## F₈PaTl₃ in Pm3̄m, #221
r2SCAN results
V/N: 19.3 Å^3/atom

## Cs2NaInI6 in Fm-3m
r²SCAN+rVV10 shifted to the HSE06 gap results
direct absorption coefficient at 589 nm: 2.2 per μm
ideal PCE at 0.5 μm absorber thickness (direct transitions only): 15.9 %

## ferrobustamite (Ca₅FeO₁₈Si₆)
r²SCAN+U results
E_VBM − E_VBM(opposite spin): 1.24 eV
CBM offset between the two spin channels: 0.01 eV

## Ga₂MgPt₄Zn in R3̄m, #166
r2SCAN results
imaginary part of the interband dielectric function at 0.5 eV: 67
imaginary part of the interband dielectric function at 0.75 eV: 33
imaginary part of the interband dielectric function at 1 eV: 13
imaginary part of the interband dielectric function at 1.25 eV: 8.2
imaginary part of the interband dielectric function at 1.5 eV: 7.0
imaginary part of the interband dielectric function at 2 eV: 7.4

## CoNi6Cu in P4/mmm
r2SCAN results
remark: metallic, and in good metals electrons carry most of the heat
Pugh's ratio B/G: 2.20
longitudinal sound velocity v_L: 6.06 km s⁻¹
transverse elastic wave velocity v_t: 3.22 km s⁻¹
average acoustic velocity: 3.60 km s⁻¹
characteristic Debye temperature Θ: 488 K
lower limit of lattice thermal conductivity: 1.4 W/mK

## Zn3MnF8 in Cm
r²SCAN+U results
elastic constant C11: 105 GPa
elastic constant C12: 53.8 GPa
elastic constant C13: 60.1 GPa
elastic constant C22: 121 GPa
elastic constant C23: 57.2 GPa
elastic constant C33: 134 GPa

## Y5NiRh4 in P4/mmm
r2SCAN results
(ρλ)_max (worst transport axis): 20.5 ×10⁻¹⁶ Ω m²

## C₁₀H₁₀F₄N₃NbO in Cc, #9
r²SCAN+rVV10 results
linear pressure coefficient of E_g: -174 meV/GPa
theoretical band gap volume deformation potential: 3.12 eV
K: 17.9 GPa